[r2SCAN+rVV10] CaCl2IK [#63]: density-of-states mass of the electrons = 1.24 mₑ, electron mass in the lightest direction = 0.53 mₑ, electron mass in the heaviest direction = 2.65 mₑ, electrons' distance to the next band at their edge = 0.20 eV, density-of-states mass of the holes = 3.33 mₑ, hole mass in the lightest direction = 0.37 mₑ
[DFT (LDA)] magnesium bromide MgBr2 [#62]: depth of absorption at 30.4 nm by TDDFT = 139.5 nm, depth of absorption at 58.4 nm by TDDFT = 15.4 nm, reflectance at 30.4 nm by TDDFT = 0.30 %, reflectance at 58.4 nm by TDDFT = 6.8 %, depth of absorption at 30.4 nm over that at 58.4 nm = 9.1
[DFT-r2SCAN] HNa5O8P2 [#6]: energy of formation = -2.23 eV/atom
[DFT-HSE06] hafnium tin oxide Hf3SnO8 [#3]: energy of formation = -3.12 eV/atom
[r2SCAN with independent particles and HSE06's gap] barium copper indium selenide BaCuInSe3 [#63], gap: HSE06, wavelength: 589, thickness: 500: spread of the onset of absorption between polarisations = 0.13 eV, absorption coefficient at 589 nm = 14.65 per μm, limiting solar efficiency of a film 500 nm thick = 24.9 %, electronic permittivity by independent particles = 8.70
[r2SCAN, for the best-conducting or the mean polarisation] ClSZr [#156]: photon energy at which transitions between bands give an ε2 of 1 for the best-conducting or the mean polarisation = 0.69 eV, energy of the lowest plasmon for the best-conducting or the mean polarisation = 1.86 eV
[r2SCAN+rVV10] Cl2NbS2 [#64]: Debye mean of the sound speeds = 1.83 km/s, highest sound speed in any direction = 5.87 km/s, lowest sound speed in any direction = 0.77 km/s, acoustic impedance of a polycrystal = 13.2 MRayl, least lattice thermal conductivity at 300 K by Cahill's model = 0.54 W/(m K)
[r2SCAN+rVV10] BiO3Sb [#9]: density = 7.58 g/cm³, energy above competing phases = 36 meV/atom, cohesive energy = 4.18 eV/atom
[DFT-r2SCAN] Zr4TiTe4 [I4/m], wavelength: 633, thickness: 10: mean absorption of a small sphere in water from 400 to 700 nm = 19.3 μm² per μm³, mean absorption of a small sphere in water from 700 to 1350 nm = 7.0 μm² per μm³, mean ε2 of the transitions between bands from 800 to 2500 nm = 32.5
[r2SCAN+rVV10] potassium palladium bromide K2PdBr6 [#87]: energy of formation = -1.11 eV/atom
[DFT-r2SCAN] LiMgPtSn intermetallic [#216]: phonon-limited resistivity at 300 K = 8.9 μΩ cm
[DFT-r2SCAN] lithium yttrium magnesium antimonide LiYMgSb2 [#156] (remark: without LO-TO splitting): top optical phonon = 317 cm-1
[DFT-PBEsol] Ca2Pd intermetallic [#62]: volume = 26.1 Å³/atom
[DFT-r2SCAN] thorium tin telluride ThSnTe4 [#36]: least direct gap in r2SCAN, from whose bands the model starts = 0.88 eV
[DFT-r2SCAN] C15 Ir2Sr: net moment = 0.16 μB/atom
[r2SCAN+rVV10] actinium scandium oxide AcScO3 [#160]: net moment = 0.00 μB/atom
[DFT-r2SCAN] calcium tantalum hydride CaTa3H6 [#115]: density = 9.96 g/cm³, energy above competing phases = 58 meV/atom, cohesive energy = 4.28 eV/atom, states at Fermi level = 0.15 per eV per atom
[DFT-r2SCAN] Nb4WRe2Ru intermetallic [#139]: energy of formation = -0.28 eV/atom
[r2SCAN+rVV10] Mg2SiTe4 [#82]: density = 4.33 g/cm³, energy above competing phases = 38 meV/atom, cohesive energy = 3.22 eV/atom
[Boltzmann equation in PET-OMat, on a structure that the potential relaxed and DFT didn't] Al2UO6 [P-31m], temperature: 300: share of the lattice thermal conductivity that is tunnelling between modes at 300 K by the Boltzmann equation in a learned potential = 3 %, share of the heat-carrying phonons' scattering that is by four-phonon collisions at 300 K by the Boltzmann equation in a learned potential = 3 %, free path beyond which half of the heat is carried at 300 K by the Boltzmann equation in a learned potential = 48.3 nm
[anisotropic Eliashberg theory in PBEsol] LaY intermetallic [#194]: superconducting temperature by anisotropic Eliashberg theory = 4.4 K; vs experiment: LaY (phase not stated): superconducting temperature = 1.7 K
[the Bethe-Salpeter equation (on r2SCAN's bands)] β-GaNaO2: binding energy of the lowest singlet exciton by the Bethe-Salpeter equation = 0.557 eV, height of the first bright exciton above the lowest singlet = 0.000 meV, separation of the lowest singlet from the first that isn't dark = 0.000 meV, total oscillator strength of the first bright exciton = 1.24 per nm³, best-polarised oscillator strength of the first bright exciton = 3.7 per nm³, height of the lowest singlet exciton above the lowest triplet = 104.9 meV
[r2SCAN+rVV10] Ba2IrH5 [Pmn21]: density = 6.06 g/cm³, energy above competing phases = 7 meV/atom, cohesive energy = 3.62 eV/atom
[a learned potential, on a structure that the potential relaxed and DFT didn't] Lu8YNi [P-6m2]: volume by a learned potential, on a structure that it relaxed and DFT didn't = 27.66 Å³ per atom, formation energy by a learned potential, on a structure that it relaxed and DFT didn't = -0.026 eV per atom, energy above rivals by a learned potential, on a structure that it relaxed and DFT didn't = 82 meV per atom
[DFT-PBEsol] Mg2NiGa intermetallic [#225]: energy of formation = -0.10 eV/atom
[r2SCAN+rVV10] Cl2Pb4Se3 [#164]: energy of formation = -0.89 eV/atom
[r2SCAN+rVV10] ordered TlI1.5Br0.5 [#63]: net moment = 0.00 μB/atom
[DFT-r2SCAN] calcium gallium telluride Ca4Ga3Te [#63]: volume = 28.1 Å³/atom
[r2SCAN+rVV10] Br6GeMgRb2 [#14]: energy of formation = -1.51 eV/atom
[r2SCAN+rVV10] B6O12RbSb [#167]: net moment = 0.00 μB/atom
[G0W0@r2SCAN] rhombohedral BaO3Ti: theoretical excess of the least direct gap over the band gap by G0W0, before the exciton = 0.40 eV
[DFT-HSE06] O2Si [#122]: theoretical band gap = 7.83 eV; vs experiment: O2Si (phase not stated): band gap = 9.0 eV (indirect)